## delta-WN(112̄0), slab thickness = 8.6 Å
SevenNet-l3i5 (machine-learned potential) results
surface energy: 1.72 J/m²

## HfTiO₄ (Pmn2₁)
PBEsol results
volume: 18.6 Å³ per atom

## Ti₄InAlC₂ (P6̄m2), substitutional Zn impurity at the Al site (Zn_Al), 1 out of 4
LDA results
lattice constant a: 3.048 Å
lattice constant c: 13.70 Å
mean distance from the doped site to its 12 nearest neighbours: 2.942 Å
change in volume per atom: -0.087 %

## ScIn2AlN4 (Cm)
PET-OMAD-S+D3(BJ) (machine-learned potential) results
volume: 13.5 Å³ per atom

## ZrSnS₄ (P2/m), two-dimensional structure, 2-layer-thick film
HSE06 results
calculated smallest direct gap: 1.767 eV

## lonsdaleite (C), (101̄1) face, 16.4 Å slab, dangling bonds saturated with H
PBE+D3 results
electron affinity: 0.85 eV

## Ga₂NAs(112̄0) (P3m1), slab thickness = 7.1 Å
PBEsol results
ionization energy: 4.98 eV

## SnGe5 (P3m1)
PBE results
density of states within about 0.2 eV of the Fermi level: 0.063 states/eV per atom

## WRuO4 (Cmmm), P substituting for O (next to 2 Ru and 1 W), 6.25% P
r2SCAN results
lattice constant a: 6.951 Å
lattice constant b: 6.840 Å
lattice constant c: 2.881 Å
mean distance from the doped site to its 3 nearest neighbours: 2.204 Å
change in volume per atom: 4.465 %

## Ti₃VCN(100) (Imm2), slab thickness = 8.1 Å
PBE results
density of states within about 0.2 eV of the Fermi level: 0.740 states/eV per atom

## TiTaC₂(110) (P4/mmm), slab thickness = 8.8 Å
LDA results
work function: 4.23 eV

## NiIn₂O₄ spinel
PBE results
density of states within about 0.4 eV of the Fermi level: 0.420 states/eV per atom
spin polarisation near the Fermi level: -99.25 %
largest spin moment on one atom: 1.608 μB

## Si₃CSn₂ (P3m1), neutral native Si interstitial (Siᵢ), relative to the pure elements, supercell of 24 atoms
PET-OMat-S (machine-learned potential) results
formation energy: 2.47 eV

## LuNbO4 (P2/c)
PBEsol results
lattice constant a: 5.044 Å
lattice constant b: 5.337 Å
lattice constant c: 5.228 Å
density: 7.870 g/cm³
mean distance to the nearest neighbour: 1.960 Å
β of the conventional cell: 95.77 °

## TaZrN(100) (P4/nmm), slab thickness = 4.6 Å
PET-OMAD-S (machine-learned potential) results
surface energy: 2.26 J/m²

## SiGe(010) (C2/c), 11.8 Å slab, dangling bonds saturated with H
r2SCAN results
electron affinity: 3.44 eV

## VNiP(110) (F4̄3m), slab thickness = 9.5 Å
PBEsol results
density of states within about 0.2 eV of the Fermi level: 1.188 states/eV per atom
spin polarisation near the Fermi level: 59.48 %
largest spin moment on one atom: 1.653 μB

## ZrSiN₂O (Cm)
MACE-MPA-0 (machine-learned potential) results
shear modulus (Hill average): 50.84 GPa
Young's modulus (Hill average): 127.6 GPa
highest zone-centre vibration of the computed cell: 814.3 cm⁻¹
Poisson's ratio (Hill average): 0.255
longitudinal speed of sound in a polycrystal: 6.493 km/s
transverse speed of sound in a polycrystal: 3.723 km/s

## Lu₂Zn₁₇ (R3̄m)
PBEsol results
density of states within about 0.4 eV of the Fermi level: 0.228 states/eV per atom

## Zr₂TiS₃Se₃ (P3m1)
PBE+D3(BJ) results
calculated gap between filled and empty levels: 0.025 eV

## Sn₃GeO₈ (P2), substitutional Ga impurity at the Sn site (Ga_Sn) (site 1 of 3), 1 out of 6
PBE+D3 results
net spin moment of the cell: 1 μB
largest spin moment on one atom: 0.175 μB

## HfSn₃O₈ (C2/m), neutral Sn vacancy (V_Sn) (site 1 of 2), supercell of 36 atoms
PBE results
net spin moment of the cell: 3.95 μB
largest spin moment on one atom: 0.480 μB

## MgCO₃(110) (Pnma), slab thickness = 7.0 Å
SevenNet-0 (machine-learned potential) results
surface energy: 0.64 J/m²

## In3AlSb3P (Pmm2)
WC results
remark: doubtful: it includes the strain energy of another functional's geometry
energy of mixing from In3AlP4 and In3AlSb4 in the Pmm2 structure: 31.71 meV/atom

## LaTaO₄(010) (P2/c), slab thickness = 11.3 Å
PBEsol results
electron affinity: 2.98 eV

## CuPt-ordered InAlP₂(112̄0) (R3m), slab thickness = 8.0 Å
PBEsol results
mean distance to the nearest neighbour: 2.388 Å
distance between the film's outermost nuclei: 6.758 Å
shortest distance between two atoms: 2.333 Å

## CsK₃Cl₄ (Pm3̄m), neutral K-on-Cs antisite defect (K_Cs), relative to the pure elements, supercell of 32 atoms
PBE results
formation energy: -0.29 eV

## zinc blende AlAs(110) (F4̄3m), slab thickness = 4.0 Å
r2SCAN results
mean distance to the nearest neighbour: 2.383 Å
distance between the film's outermost nuclei: 2.426 Å
shortest distance between two atoms: 2.383 Å

## hcp La (P63/mmc), (0001) surface, 9.1 Å film
PBE+D3(BJ) results
remark: doubtful: it includes the strain energy of another functional's geometry
surface energy: 0.98 J/m²

## tetragonal ZrO₂(100), slab thickness = 10.8 Å
PBE results
remark: doubtful: the cells may differ in a second way, such as a distortion that only some of them made, so their differences needn't come from the stated change
electron affinity: 2.45 eV
experimental value: ZrO2 (phase not stated): electron affinity 2.07 eV

## VMnAlB2 (Amm2), (010) surface, 4.4 Å film
SevenNet-0 (machine-learned potential) results
surface energy: 2.88 J/m²

## 2H-MoS₂, neutral S vacancy (V_S), in-plane strain: +0.75% biaxial, plane: (0001), cell size: 24 atoms, μ_Mo at the Mo-rich limit
r2SCAN+rVV10 results
formation energy: 1.77 eV